{"compound": "β-Si3N4(0001) surface with 6.0 NH2/nm² and 6.0 NH/nm²", "system": "reaction Ru(chd)(CO)3 → Ru(chd)(CO)2* + CO (neutral ligand's displacement; chd = 1,3-cyclohexadiene), 1.50 nm² cell", "method": "r2SCAN+rVV10", "TS distance between the Ru and N atoms that become bonded [Å]": 2.77, "transition-state interatomic distance of the Ru–C bond broken in the reaction [Å]": 2.68, "lower bound on the imaginary vibrational wavenumber of the transition state [cm-1]": 129}
{"compound": "Cu at the (11-22)[1-100] symmetric tilt grain boundary in hcp Ru", "system": "substituting for Ru 2.3 Å from the boundary plane, one solute atom per 0.95 nm²", "method": "r²SCAN", "remark": "this method missed its lab check", "segregation energy relative to a substitutional site in bulk Ru (negative = favorable segregation) [eV]": -0.12}
{"compound": "Al(CH3)Cl2/Rh(211)", "method": "r2SCAN+rVV10//rev-vdW-DF2", "remark": "the same calculation in rev-vdW-DF2 missed its lab check; some starts fell apart, so it may be short-lived; the slab's lower magnetic state isn't used", "adsorption energy E_ads (negative = bound) [eV]": -3.30, "E_form using solid Al and CH4, HCl and H2 gases as references [eV]": -4.85}
{"compound": "Si2N2O/Si(001) interface with a nearby nitrogen vacancy", "system": "2.6 Å into the amorphous Si2N2O from interface 2, at a site bonded to 3 Si", "method": "TASK", "remark": "one site in one model; the defect moves or rebonds away from this site; a lower state of another sort isn't counted; the same calculation in HSE06 missed its lab check", "defect level (+1/0) above EV of silicon [eV]": 0.69}
{"compound": "reaction Ru(chd)* → Ru(cyclo[CH2CHCHCHCHCH])* + H* on Al-terminated RuAl(100)", "system": "chd: 1,3-cyclohexadiene", "method": "rev-vdW-DF2", "remark": "the barrier may be too low, as DFT didn't follow the whole path", "d(C–H) at the transition state for the bond being cleaved [Å]": 1.45, "magnitude of the imaginary frequency at the transition state in the rigid-slab approximation [cm-1]": 741, "net QTAIM charge on the adsorbate in the transition state [e]": -1.61, "zero-point energy correction to the forward activation energy [eV]": -0.13}
{"compound": "rutile TiO2 with 1 Si for Ti in 8 formula units", "system": "(110) film at -2% biaxial strain, space group C2/m, the ideal rutile cell's axes a ≤ b", "method": "GGA-PBEsol", "remark": "not checked against measurements; for one orientation of the dopants", "a [Å]": 4.544, "b lattice parameter [Å]": 4.544, "c lattice parameter [Å]": 2.855, "V per formula unit [Å³]": 29.45, "maximum angular distortion of the unit cell from 90° [degrees]": 2.4}
{"compound": "In-Ga-Zn oxide (amorphous, 1:3:6 metal atomic ratio)", "system": "Zn atom (neighbours O at 1.90, 1.93, 1.99 and 2.17 Å; nearest metal Zn at 3.04 Å; 4.34 Å from the defect) at an O vacancy (charge +1; the missing O was bonded to 2 Ga and 1 Zn; nearest metals Ga at 1.8 Å, Zn at 2.2 Å, Ga at 2.3 Å, Zn at 3.1 Å and Ga at 3.1 Å)", "method": "LAK on r2SCAN geometries", "remark": "a learned potential made the glass; it may ionize in a larger cell; this form is never the stable one in HSE06", "s-channel spin population in the atom's projector augmented-wave sphere [electrons]": 0.003, "p contribution to the atom's net spin in its projector augmented-wave (PAW) sphere [electrons]": 0.002, "local d spin magnetization in the PAW sphere [electrons]": 0.002}
{"compound": "a-InGaZnO4 (low density, 4.75 g/cc)", "system": "O atom (bonded to 2 In and 1 Ga; 3.19 Å from the defect) at interstitial H (charge +1; as a hydroxyl; nearest metals Ga at 2.5 Å, In at 2.8 Å, In at 2.9 Å, In at 3.0 Å and In at 3.0 Å)", "method": "LAK on r2SCAN geometries", "remark": "such values missed their lab check; a learned potential made the glass; includes a lasting rearrangement of the glass", "NQCC C_Q for ¹⁷O [MHz]": 4.34}
{"compound": "aqueous cleavage of the Ge-H bond of GeH(GeH3)2-H (a cluster model of germanium) by water (helped by F⁻)", "system": "3 further explicit waters, etchant at 1 mol/L, direct path with no adduct", "method": "ωB97M-V/C-PCM//B3LYP-D4", "remark": "this method missed its lab check", "ΔG(separated reactants → reactant complex) at 25 °C [kJ/mol]": 39.0, "G(TS) − ΣG(isolated reactants) at 25 °C for Ge–O formation and Ge–H scission with H transfer [kJ/mol]": 157.0, "relative Gibbs energy of the post-reaction complex (25 °C, separated reactants as zero) [kJ/mol]": 36.9}
{"compound": "V_O with added F near the a-HfO2/a-In2O3 interface", "system": "1.3 Å into the amorphous In2O3 from interface 1", "method": "HSE", "remark": "one site in one model; a nearby site is lower; a lower state of another sort isn't counted; a lower structure may be missing; not checked against measurements", "DFT reaction energy of passivation against F2 molecules, EF at mid-gap in amorphous In2O3 (negative values exothermic) [eV]": -2.52, "reaction energy of passivation by HF with release of 1/2 H2, Fermi level at midgap of amorphous In2O3 (negative = exothermic) [eV]": 0.38}
{"compound": "O-doped wurtzite Al0.67Sc0.33N with O on 12.5% of anion sites and charge-compensating vacancies on 4.17% of cation sites", "system": "stress-free, one quasi-random Al30Sc16N42O6 cell, uniform polarization reversal through the layered hexagonal structure", "method": "GGA-PBEsol", "Psp (half the switching charge along c) [μC/cm²]": 99.0}
{"compound": "β-Ga2O3", "space_group": "C2/m", "system": "Rh on Ga's site, in its lowest form at each charge", "method": "DD-r2SCAN", "remark": "not checked against measurements", "ε(+1/+2) − Ev [eV]": 0.81, "pressure coefficient of the (+2/+1) transition level relative to the valence band maximum [meV/GPa]": -4, "shift per unit pressure of the (+2/+1) trap depth measured from the conduction band edge, EC − ET [meV/GPa]": 48}
{"compound": "amorphous phase of ZrO2", "system": "reaction Zr-O + NH3 → Zr-NH2 + H-O of one molecule with one Zr-O bond, at one 2.02 Å bond picked for a low transition state, with the attacked Zr bonded to 6 O, and the leaving O to 3 Zr at angles of 130° and 132° to the bond", "method": "r2SCAN+rVV10", "remark": "not checked against measurements; a learned potential made the glass; other bonds change too; the search is unsure in glasses with a metal", "E(pre-reaction complex) − E(empty glass) − E(free molecule) [eV]": -0.23}
{"compound": "hydroxylated monoclinic HfO2(-111), with 2.3 terminal OH and 2.3 bridging OH per nm²", "system": "surface Hf atom (bonded to 6 O, and to Cl of the adsorbate; 1.8 Å below the adsorbate-free surface's top heavy atom; one of 3 alike) beside the adsorbed product of the step O-H* + MoCl5 → O-MoCl4* + HCl, coverage 0.76 per nm²", "method": "r2SCAN ΔSCF on r2SCAN+rVV10 geometries", "remark": "its lab check passed, but had no case like this; its calibration, in a metal, may not carry over; the product may have lower forms; less sure for a transition metal in a compound", "Hf 4f7/2 XPS peak position on a binding-energy scale zeroed at the adsorbate-free surface's vacuum level and calibrated with one measured line [eV]": 21.59}
{"compound": "the gas-phase reaction Ag(hfac)(NCMe) → Ag(hfac) + MeCN", "system": "NCMe: acetonitrile, hfac: hexafluoroacetylacetonato", "method": "ωB97M-V//PBE0-D3(BJ)", "remark": "not checked against measurements", "enthalpy of bond dissociation at 298 K [kJ/mol]": 91.2, "Gibbs free energy change of the reaction at 298 K and 1 bar [kJ/mol]": 55, "Gibbs free energy change of the reaction at 500 K and 1 bar [kJ/mol]": 27, "Gibbs free energy change of the reaction at 700 K and 1 bar [kJ/mol]": -1}
{"compound": "gaseous Mo(CO)5(PMe3)", "system": "name: pentacarbonyl(trimethylphosphine)molybdenum", "method": "ωB97X-D3(BJ)", "net Hirshfeld charge on the Mo atom [e]": 0.13, "minimum Hirshfeld charge on a single CO ligand [e]": -0.09, "Hirshfeld charge of the most positive CO ligand [e]": -0.07, "Hirshfeld charge on the trimethylphosphine ligand [e]": 0.23}
{"compound": "quartz (silicon dioxide)", "space_group": "P3221", "system": "magnesium-for-silicon substitution, in its lowest form at each charge", "method": "HSE", "remark": "not checked against measurements", "ΔV_rel (q = -1, EF = EV) [Å³]": 16.2, "relaxation volume at charge -1, Fermi level at the bottom of the conduction band [Å³]": -0.6}
{"compound": "HfF4(100) facet", "system": "reaction Hf(NMe2)2* + F* + Ga(NMe2)3(g) → Hf(NMe2)3* + GaF(NMe2)2(g) at a top Hf atom (originally bonded to 6 F), 1.52 nm² cell", "method": "ωB97M-V//r2SCAN+rVV10", "remark": "not checked against measurements; a state may be metastable", "ΔE_uptake of the ligand [eV]": 1.33}
{"compound": "amorphous In-Ga-Zn oxide (In:Ga:Zn = 5:1:6)", "system": "Zn atom (bonded to 4 O; to 5 O without the defect; 3.66 Å from the defect) at an O vacancy holding two H (charge +2; as one H on metal and a hydroxyl; the missing O was bonded to 1 In and 3 Zn; nearest metals Zn at 1.8 Å, In at 2.0 Å, Zn at 2.4 Å, Zn at 2.4 Å and In at 3.6 Å)", "method": "LAK on r2SCAN geometries", "remark": "such values missed their lab check; a learned potential made the glass; includes a lasting rearrangement of the glass", "QCC C_Q for Zn-67 [MHz]": -18.0}
{"compound": "the reaction cyclo[C(CHCH)CHCHCHCHCH]* → cyclo[C(CHC)CHCHCHCHCH]* + H* on Mo(111)", "method": "harmonic transition-state theory on rev-vdW-DF2", "remark": "this method missed its lab check on barriers", "log10 of the forward rate constant in s⁻¹ at 200 °C": 9.1, "log10 of the forward rate constant in s⁻¹ at 300 °C": 9.8, "log10 of the forward rate constant in s⁻¹ at 400 °C": 10.3, "log10 kb (s⁻¹ per site, unit coverages) at 300 °C": 4.4}
{"compound": "SiHCl3 adsorbed on clean cubic TaN(100) (distorted)", "system": "coverage 0.65 per nm², reacted: split into SiHCl2 (on Ta) and Cl (on Ta), 1 Si-Cl bond opened", "method": "rev-vdW-DF2", "remark": "the same calculation in r2SCAN+rVV10 missed its lab check; the thin slab distorts; the surface is metastable, as it has a lower form; other products may be lower", "E_ads for reactive adsorption from the gas phase (negative if exothermic) [eV]": -3.39}
{"compound": "gas-phase dissociation SnH3(NHMe)⁻ → SnH2(NHMe)⁻ + H", "method": "ωB97M-V//ωB97X-D3(BJ)", "remark": "not checked against measurements; the ion is at best metastable", "fragmentation energy at 0 K [eV]": 0.91}
{"compound": "adsorption structure of WF6 on bare, non-hydroxylated α-Al2O3(0001)", "system": "coverage 0.73 per nm², intact", "method": "RPBE-D3//r2SCAN+rVV10", "remark": "not checked against measurements; partly dissociated, with a bond stretched by over 18%; at best metastable, as a reacted form is lower in r2SCAN+rVV10; a bond of the surface opens", "adsorption energy (negative if bound) [eV]": -1.67}
{"compound": "gaseous Mo(cod)(CO)", "system": "name: carbonyl(1,5-cyclooctadiene)molybdenum", "method": "binary-encounter-Bethe (BEB) theory on Hartree-Fock orbitals with an ωB97M-V threshold", "remark": "not checked against measurements; Hartree-Fock's electronic state may differ from DFT's", "σ_ion (total, electron impact, 8 eV) [Å²]": 0.618, "σ_ion (total, electron impact, 10 eV) [Å²]": 1.89, "σ_ion (total, electron impact, 12 eV) [Å²]": 3.54, "σ_ion (total, electron impact, 15 eV) [Å²]": 6.39, "σ_ion (total, electron impact, 20 eV) [Å²]": 12.0, "σ_ion (total, electron impact, 30 eV) [Å²]": 20.4}